First-principles data

PBE+D3(BJ) predicts that a two-dimensional crystal of brucite (MgH₂O₂) (5 monolayers) has a m_e* of 0.85 mₑ.
PW91 predicts that MgCd₇S₄Te₂Se₂ in Pm, no. 6 has a m_e* of 0.10 mₑ.
rev-vdW-DF2 gives InGaSSe in R3m, no. 160 a m_e* of 0.11 mₑ.
DFT (PBE) gives Ga₂ScAs₃ in Cm, no. 8 a m_e* of 0.07 mₑ.